Computed values

tetragonal MgFe4Rh5 [P4/mmm] by DFT (r2SCAN) => ΔEf -0.32 eV/atom